DFT results

formula; space group; case; method; result
Ag₂AsS₄Tl; I222, no. 23; -; v2-sregTM; hole effective mass (harmonic mean over directions) 0.471 m_0
BaCoTe2O8; C2/m; (100) surface, 8.4 Å film; r2SCAN+rVV10; E_vac − E_CBM 5.02 eV